Simulation summary

Formula & Space group & Method & Result \\
\hline
Rb2HPO4 & P21 & r²SCAN shifted to the HSE06 gap & refractive index nearly perpendicular to (100) at a wavelength of 589 nm 1.53; n (E ∥ b, λ = 589 nm) 1.53; RI at 589 nm (8° from the c axis) 1.55 \\
KFe3Cl8 & C2/m & r²SCAN+U+rVV10 & Fe 3d partial density of states at the Fermi level per eV per Fe atom 2.13; Cl 3p partial density of states at the Fermi level per eV per Cl atom 0.18 \\